{"compound": "CdTe (cadmium telluride)", "system": "(110)-oriented surface, slab thickness = 6.9 Å", "method": "DFT (PBEsol)", "EA [eV]": 3.74, "lab value": "CdTe (F-43m): electron affinity = 4.5 eV (300 K)"}
{"compound": "Ga3AsSb2", "space_group": "I-4m2", "system": "(100)-oriented surface, slab thickness = 4.2 Å", "method": "PBE+D3(BJ)", "EA [eV]": 3.98}